First-principles data

Crystal	Case	Functional	Remark	ETS(covered) − ETS(clean), both relative to the gas phase [eV]
N2O* dissociation to NO* and N* on the PhEt-covered Ru(0001) surface (1.3 PhEt/nm²)	1.59 nm² cell, PhEt: ethylbenzene	rev-vdW-DF2	this method missed its lab check on clean surfaces' barriers; the clean surface's value is doubtful; the clean surface's cell may differ in width	-0.15